{"formula": "halite-type GaN with scandium replacing 33.3% of the host cations", "case": "relaxed lattice parameters and positions (zero stress), one Ga32Sc16N48 SQS, no configurational averaging", "xc": "HSE06 on r2SCAN+rVV10 geometries", "remark": "not checked against measurements", "valence-band-edge shift from the wurtzite phase, referenced to the anions [eV]": 0.66, "conduction band minimum relative to that of the wurtzite phase, anion-aligned [eV]": -0.08}
{"formula": "aqueous reaction Si(OH)3-OH + H3PO4 (Si-O bond cleavage)", "case": "3 additional explicit water molecules, 1 M etchant, associative mechanism", "xc": "LC-ωPBE-D3(BJ)/SMD//B3LYP-D4", "remark": "this method missed its lab check", "Gibbs free energy of the reactant complex relative to the separated reactants at 25 °C [kJ mol⁻¹]": 15.5, "free energy of the Si–O bond-forming transition state TS1 relative to the isolated reactants at 25 °C [kJ mol⁻¹]": 55.5, "Gibbs free energy at 25 °C of adduct intermediate Int1 referenced to the infinitely separated reactants [kJ mol⁻¹]": 49.9, "ΔG of TS2 vs. separated reactants (H transfer, 25 °C) [kJ mol⁻¹]": 59.8, "Gibbs free energy of the second intermediate (adduct) relative to the separated reactants at 25 °C [kJ mol⁻¹]": 44.8, "relative Gibbs energy of TS3 (Si-O scission, 25 °C, separated reactants = 0) [kJ mol⁻¹]": 49.3}
{"formula": "otherwise clean Si(001)-2×1, strained by −1.5% in its plane", "case": "reaction SiH2* → SiH* + H* (decomposition of an adsorbed fragment; the group's H moves to a surface Si atom that is two bonds from its site) bridging the two atoms of one dimer (Si and Si), 2.29 nm² cell", "xc": "r2SCAN+rVV10", "remark": "this method missed its lab check on barriers; the path was followed in a higher electronic state", "activation energy Ea [eV]": 1.08, "ΔE‡_rev [eV]": 0.99}
{"formula": "the reaction cyclo[CH2CH2CH2CH2CH2CH2CH2CH]* → cyclo[CH2CH2CH2CH2CH2CH2CHCH]* + H* on Rh(211)", "xc": "harmonic transition-state theory on rev-vdW-DF2", "remark": "this method missed its lab check on barriers", "log10 kf(200 °C) in s⁻¹": 13.0, "log10 kf(300 °C) in s⁻¹": 13.1, "log10 kf(400 °C) in s⁻¹": 13.1, "log10 of the reverse rate coefficient in s⁻¹ per surface site at 300 °C, for unit coverages of the reacting species": 6.6}
{"formula": "Langmuir–Hinshelwood reaction between Si3H8* and Br* giving SiH3SiH2SiH2* and HBr* on Si-terminated TiSi(210) (axis convention b < c < a)", "xc": "harmonic transition-state theory on RPBE//rev-vdW-DF2", "remark": "an adsorbate has partly split; a lower path, on which other bonds change too, may exist", "200 °C forward rate constant per site at unit coverages, log10(k/s⁻¹)": -3.0, "300 °C forward rate constant per site at unit coverages, log10(k/s⁻¹)": -0.1, "400 °C forward rate constant per site at unit coverages, log10(k/s⁻¹)": 1.9, "log10 of the reverse rate coefficient in s⁻¹ per surface site at 300 °C, for unit coverages of the reacting species": 7.6}
{"formula": "2H-WSe2", "case": "Se-site Cl", "xc": "HSE", "remark": "not converged with the cell's size; this method missed its lab check on levels", "zero-phonon transition energy for hole capture by the q = 0 defect [eV]": 1.20, "dFC (hole capture, initial charge state 0) [eV]": 0.20, "average phonon energy for hole capture in charge state 0 [meV]": 20, "lower bound on the HR factor for hole capture at charge 0": 10.0, "classical nonradiative hole-trapping barrier (defect charge 0 before capture) [eV]": 1.22, "vertical emission energy for radiative hole capture by the 0 state [eV]": 1.00}
{"formula": "amorphous SiO2 with 4.1 OH/nm²", "case": "reaction [C6H4N3]* + HfCp(NMe2)3 → NMe2* + [C6H4N3]Hf(C5H5)(NMe2)2 (HfCp(NMe2)3 = (cyclopentadienyl)tris(dimethylamido)hafnium) at a full inhibitor layer of benzotriazole (bound by benzotriazole + OH* → C6H4N3* + H2O; 2.1 per nm²), at a gas pressure of 10 Pa, in a 1.45 nm² simulation cell", "xc": "transition-state theory on r2SCAN+rVV10", "remark": "not checked against measurements; an unconfirmed saddle; one patch of a glass that a learned potential made; the slab has a lower form; with estimated vibrations", "log10 of the prefactor of the reaction from the adsorbed state in s⁻¹ at 250 °C": 10.2, "log10 of the first-order rate constant for reaction of the adsorbed species, in s⁻¹, at 250 °C": -1.5}
{"formula": "an isolated pair of neutral Cr and Fe atoms", "case": "lowest electronic state found, relative to the separate atoms", "xc": "scalar-relativistic PBE0", "remark": "not checked against measurements", "pair potential V(r) at r = 1.1 Å [eV]": 29.75, "pair potential V(r) at r = 1.2 Å [eV]": 16.09, "pair potential V(r) at r = 1.3 Å [eV]": 8.719, "pair potential V(r) at r = 1.4 Å [eV]": 5.027, "pair potential V(r) at r = 1.5 Å [eV]": 3.349, "pair potential V(r) at r = 1.6 Å [eV]": 2.602}
{"formula": "aqueous cleavage of the Sn-O bond of Sn(OH)3-OGa(OH)2(H2O) (a cluster model of an oxide of In, Ga, Zn or Sn, such as IGZO or ITO) by HF with H3O⁺", "case": "3 extra explicit H2O, [preassociated etchant] = 1 M, via initial coordination of the entering group to the metal", "xc": "r2SCAN-D4/SMD//B3LYP-D4", "remark": "this method missed its lab check; the metal has fewer neighbors than in many solids, so may react far more easily than its film; the metal may hold too few waters; ωB97M-V's barriers on metals are below measured ones; forms with a further bridge, which can be much lower, were left out", "activation free energy at 25 °C (largest rise from the reactants or any earlier minimum) [kJ mol⁻¹]": 51.8, "base-10 logarithm of the per-bond Eyring rate in s⁻¹ at 25 °C and a pre-associated etchant concentration of 1 mol L⁻¹": 3.7}
{"formula": "gaseous HfCl(NMe2)⁺", "case": "doublet, cation of: chloro(dimethylamido)hafnium", "xc": "ωB97X-D3(BJ)", "Hirshfeld partial charge on hafnium [e]": 0.95, "Hirshfeld partial charge on chlorine [e]": -0.07, "net Hirshfeld charge on the dimethylamide ligand [e]": 0.13, "Hirshfeld Nα − Nβ for the Hf atom": 0.96, "Hirshfeld Nα − Nβ for the Cl atom": 0.02, "Hirshfeld spin pop. on NMe2": 0.02}
{"formula": "amorphous In-Zn oxide (In:Zn = 1:1)", "case": "Zn atom (bonded to 4 O at 1.91 to 2.02 Å), defect-free, quenched sample 3", "xc": "r2SCAN with semicore states", "remark": "such values missed their lab check; a learned potential made the glass", "C_Q(⁶⁷Zn) [MHz]": 10.6}
{"formula": "gaseous ZnCl2 in the saturated vapor over solid ZnCl2", "case": "framework structure, space group I-42d, 2 formula units per primitive cell", "xc": "r2SCAN+rVV10//rev-vdW-DF2", "remark": "the same calculation in rev-vdW-DF2 missed its lab check on differences between like compounds; melting and decomposition are ignored", "vapour-phase mole fraction at the temperature where the vapour pressure reaches 1 Torr": 0.98}
{"formula": "first transition state in the aqueous cleavage of the Si-H bond of Si(GeH3)2(OH)-H (a cluster model of SiGe) by HF2⁻", "case": "3 further explicit waters, etchant at 1 mol/L, associative path; at this point: Si-F forms", "xc": "ωB97M-V/SMD//B3LYP-D4", "WBI of the Si–H bond to the leaving group": 0.87, "IAO partial charge of the central Si [e]": 0.90, "IAO charge on the leaving H [e]": -0.19, "bond order (Wiberg) of the nascent Si–F bond": 0.21}
{"formula": "wurtzite AlN", "sg": "P6_3mc", "case": "Al-site Fe", "xc": "DD-RSH-CAM", "remark": "this method missed its lab check on levels", "zero-phonon transition energy for hole capture by the q = -1 defect [eV]": 4.20, "dFC (hole capture, initial charge state -1) [eV]": 0.81, "average phonon energy for hole capture in charge state -1 [meV]": 87, "lower bound on the HR factor for hole capture at charge -1": 9.3, "classical nonradiative hole-trapping barrier (defect charge -1 before capture) [eV]": 3.55, "vertical emission energy for radiative hole capture by the -1 state [eV]": 3.39}
{"formula": "amorphous In-Ga-Zn oxide (In:Ga:Zn = 1:2:1)", "case": "Zn atom (with a share of the trapped electrons; neighbours O at 1.97, 2.02 and 2.22 Å; nearest metal Ga at 2.44 Å; 2.02 Å from the defect) at an O vacancy holding one H (charge -1; as H on metal; the missing O was bonded to 3 Ga; nearest metals Ga at 1.4 Å, Zn at 2.0 Å, Ga at 2.3 Å, Zn at 3.0 Å and Ga at 3.2 Å)", "xc": "LAK on r2SCAN geometries", "remark": "such values missed their lab check; a learned potential made the glass; metals trap two of the electrons, and in HSE06 such forms are almost never as stable as charge +1; the sign means little, as η is near 1", "C_Q(⁶⁷Zn) [MHz]": -29.6, "quadrupole asymmetry parameter η": 0.89}
{"formula": "wurtzite ZnO", "sg": "P6_3mc", "case": "interstitial H next to Zn-site Na, charge 0, Cs symmetry, local vibrational mode: the 2nd highest of 4, a bend or wag of H across its bond to O", "xc": "RPBE at r2SCAN's lattice", "harmonic frequency [1/cm]": 865}
{"formula": "amorphous mixed oxide of indium, gallium and zinc in the atomic proportions 5:1:6", "case": "O atom (of a hydroxyl; neighbours Zn at 2.06 Å (which has 4 O), Zn at 2.11 Å (4 O), In at 2.25 Å (6 O); H at 1.001 Å; 1.0 Å from the defect) at interstitial H (charge +1; as a hydroxyl; nearest metals Zn at 2.4 Å, Zn at 2.5 Å, In at 2.5 Å, Zn at 2.5 Å and Ga at 2.6 Å)", "xc": "r²SCAN", "remark": "such values missed their lab check; a learned potential made the glass", "electric quadrupole coupling constant C_Q of the O-17 nucleus [MHz]": 4.53, "quadrupole asymmetry parameter η": 0.66}
{"formula": "wurtzite AlN with Ca on 16.7% of the cation sites and Ti on 16.7% of the cation sites", "case": "(0001) film at +3% biaxial strain, one quasi-random Al32Ca8Ti8N48 cell", "xc": "r2SCAN+rVV10", "remark": "not checked against measurements", "a lattice parameter [Å]": 3.347, "unit-cell parameter c [Å]": 4.945}
{"formula": "Ir(CH3)(CO)3 on the mixed aluminum/iridium-terminated IrAl (110) surface", "xc": "r2SCAN+rVV10//rev-vdW-DF2", "remark": "the same calculation in rev-vdW-DF2 missed its lab check; some starts fell apart, so it may be short-lived", "formation energy (reference phases: Ir(s), CH4(g), H2O(g), H2(g)) [eV]": 4.77}
{"formula": "clean (111) facet of Cu", "case": "reaction HfCp(NMe2)3 → C11H22HfN3* + H* (by C-H scission; HfCp(NMe2)3 = (cyclopentadienyl)tris(dimethylamido)hafnium) at a full inhibitor layer of 2,2,6,6-tetramethyl-3,5-heptanedione (enol) (bound by Hthd → C11H19O2* + ½ H2; 1.3 per nm²), at a gas pressure of 10 Pa, in a 1.48 nm² simulation cell", "xc": "transition-state theory on optB88-vdW//r2SCAN+rVV10", "remark": "not checked against measurements; a product has no bond to the surface, and might desorb; assumes that the H is carried off; the inhibitors move aside, over an unknown barrier; with estimated vibrations", "log10 of the net rate per site in s⁻¹ at 150 °C, ignoring competing reactions": -0.2, "log10 of the net rate per site in s⁻¹ at 250 °C, ignoring competing reactions": -0.7, "log10 of the net rate per site in s⁻¹ at 350 °C, ignoring competing reactions": -0.9}
{"formula": "dissociation of adsorbed RuCl2(CO) into adsorbed RuCl2 and adsorbed CO on the Ru/Si-terminated (110) surface of CsCl-type RuSi", "xc": "RPBE//rev-vdW-DF2", "reaction barrier measured from the adsorbed reactant [eV]": 1.12}
{"formula": "additional molybdenum atom in the amorphous GeSe2 matrix", "case": "charge q = +2, EF − E_VBM = Eg/2, mean of the per-cell minimum-energy sites", "xc": "r2SCAN+rVV10 on r2SCAN geometries", "remark": "not checked against measurements; a learned potential made the glass; the guest binds to a flaw of the glass in some cells; the glass settled further in some cells", "solution energy referenced to bulk Mo [eV]": 0.93, "incorporation energy relative to an isolated Mo atom [eV]": -5.06}
{"formula": "aqueous [Ru(NH2OH)3(H2O)3]³⁺ ion", "case": "octahedral, doublet, ligand bound by 2 O on N and 1 amine N, protonated at O on N and amine N ×2; ligand, in any protonation state: hydroxylamine", "xc": "B3LYP-D4/C-PCM with no outer waters", "O–H bond length of the H with the most positive partial charge [Å]": 0.973, "ZPE [kJ mol⁻¹]": 554.6, "CN_Ru": 6}
{"formula": "monoclinic Al7BN8", "sg": "Cm", "case": "B-site In, alloy with ordered site occupancies", "xc": "DD-RSH-CAM", "remark": "the carriers may be the host's own; a charge may not be stable", "trap level Et − Ev (2−/0) [eV]": 5.34, "trap depth Ec − Et (2−/0) [eV]": 0.58}
{"formula": "α-GaN", "case": "Ga-site B, neutral charge state", "xc": "r2SCAN + T-matrix", "remark": "not checked against measurements", "resonance frequency for phonon scattering [THz]": 7.7}
{"formula": "amorphous InGaZnO4", "case": "O atom (of a hydroxyl; neighbours Ga at 1.89 Å (which has 5 O), In at 2.09 Å (5 O); H at 1.013 Å; 1.01 Å from the defect) at an O vacancy holding two H (charge +2; as one H on metal and a hydroxyl; the missing O was bonded to 2 In and 1 Zn; nearest metals In at 2.0 Å, In at 2.3 Å, Zn at 2.7 Å, Ga at 3.4 Å and Ga at 3.6 Å)", "xc": "HSE06 ΔSCF on r2SCAN geometries", "remark": "a learned potential made the glass; the structure isn't a minimum in HSE06; without the cell's charged background, about 0.2 eV higher per unit of positive charge", "O 1s core-level binding energy shift relative to the O average in the defect-free film [eV]": 1.10}
{"formula": "amorphous mixed oxide of indium, gallium and zinc in the atomic proportions 1:4:1", "case": "O atom (bonded to 1 In, 1 Ga and 1 Zn; 2.76 Å from the defect) at an O vacancy holding one H (charge +1; as H on metal; the missing O was bonded to 3 Ga; nearest metals Ga at 1.8 Å, Ga at 2.0 Å, Ga at 2.1 Å, Ga at 2.8 Å and Ga at 3.4 Å)", "xc": "r²SCAN", "remark": "such values missed their lab check; a learned potential made the glass", "electric quadrupole coupling constant C_Q of the O-17 nucleus [MHz]": 3.71, "quadrupole asymmetry parameter η": 0.61}
{"formula": "a single Cu adatom on W(110) with Pb in a quarter of its top layer", "xc": "r2SCAN+rVV10", "remark": "not checked against measurements; the added element's arrangement is assumed", "hopping barrier along the easiest diffusion direction [eV]": 0.890}
{"formula": "reaction MoCl5* + SiI3* → MoCl4* + SiClI3* on the Si-terminated Mo3Si(110) surface", "xc": "RPBE//rev-vdW-DF2", "remark": "this method puts whole depositions too far uphill", "ΔEr (each adsorbed species calculated separately) [eV]": 0.02}
{"formula": "am-In2O3", "case": "O atom (of those within 4 Å) whose 1s level changes most at an O vacancy (charge +2)", "xc": "r2SCAN with half a core hole", "remark": "such values missed their lab check; a learned potential made the glass; some sites aren't minima in HSE06; some sites include a lasting rearrangement of the glass", "site-averaged oxygen K-edge X-ray absorption centroid shift (16 sites, each referenced to the same atom without the defect) [eV]": -0.17, "first-moment (centroid) shift ΔE of the O K-edge absorption versus the same atom in the defect-free host, lowest of 16 sites [eV]": -0.71, "O K-edge absorption centroid shift relative to the same atom without the defect, maximum over 16 sites [eV]": 0.26, "site-to-site variation in the centroid shift of the oxygen K-edge absorption spectrum (1σ, 16 sites) [eV]": 0.29, "shift of the centroid of the O K-edge absorption (relative to the same atom without the defect, mean over the 9 sites where it's bonded to 3 In) [eV]": -0.14, "shift of the centroid of the O K-edge absorption (relative to the same atom without the defect, mean over the 7 sites where it's bonded to 4 In) [eV]": -0.22}
{"formula": "the gas-phase reaction BCl2(OPh) → BCl2 + OPh", "xc": "PBE0-D3(BJ)", "initial-state B-O bond length for the ligand that is lost [Å]": 1.341, "total Wiberg-Mayer bond order to the dissociating ligand": 1.16, "compliance-based force constant of the bond that breaks [N/m]": 649, "net Bader charge on the leaving group in the reactant [e]": -0.77, "bond snapping energy (electronic, unrelaxed fragments) [kJ mol⁻¹]": 517}
{"formula": "a free-standing (001) film of 8 cation layers cut from monoclinic (P21/c) Hf0.5Zr0.5O2", "case": "Hf and Zr in alternate planes, in-plane lattice relaxed, with areas as cut, bare", "xc": "r2SCAN+rVV10", "remark": "not checked against measurements", "lower principal in-plane strain from the bulk's lattice (positive if tensile) [%]": -3.23, "higher principal in-plane strain from the bulk's lattice (positive if tensile) [%]": 1.34, "energy gained by relaxing the in-plane lattice [meV per cation]": 31.5}